First-principles data

When a neutral Nb-on-Sc antisite defect in tetragonal ScNb2Si2 (#127) (30-atom supercell, referenced to the pure elements) is calculated with LDA (remark: doubtful: it includes the strain energy of another functional's geometry), the defect formation energy is 0.45 eV.

We ran r²SCAN on a neutral In-on-Sb antisite defect in monoclinic Au4InSb (#13) (supercell size: 24 atoms) and found that its mean outward relaxation of the nearest neighbours around the defect is -0.026 Å and its maximum host-atom displacement Δr_max is 0.050 Å.